Ge2K2PbTe4 in C2/m
functional: r2SCAN
formation enthalpy: -0.58 eV/atom

BiO5Tl2 in C2/c
functional: SCAN+rVV10
remark: doubtful: it includes the strain energy of another functional's geometry
formation enthalpy: -0.82 eV/atom

Ba3O9PbSn2 in P-3m1
functional: HSE06
formation enthalpy: -2.11 eV/atom

LaO7Si2Y in C2/c, ordered C2 structure with 33% unlike-atom pairs
functional: WC
remark: doubtful: it includes the strain energy of another functional's geometry
formation enthalpy: -3.23 eV/atom

Mn5NiCu4 in P3m1
functional: PBEsol
remark: not the ground state
formation enthalpy: 0.14 eV/atom

NbPtS3Se in P3m1
functional: r2SCAN+rVV10
formation enthalpy: -0.81 eV/atom

Pb4SSe2SnTe2 in C2/m
functional: AM05
remark: doubtful: it includes the strain energy of another functional's geometry
formation enthalpy: -0.46 eV/atom

Ag4B4SSe6Te in P1
functional: HSE06
formation enthalpy: -0.14 eV/atom

dirubidium uranium hexafluoride in P-62m
functional: r2SCAN
formation enthalpy: -3.65 eV/atom

BiKSeTe in R3m
functional: LAK
formation enthalpy: -0.75 eV/atom

U3O8 in P-62m, started as Amm2
functional: r2SCAN
formation enthalpy: -3.43 eV/atom
observed: U3O8 (Amm2): formation enthalpy -854 kcal/mol (298 K)

BaCa2Ge4SrZn4 in C2/m
functional: PET-MAD-S 1.6 (machine-learned potential)
formation enthalpy: -0.63 eV/atom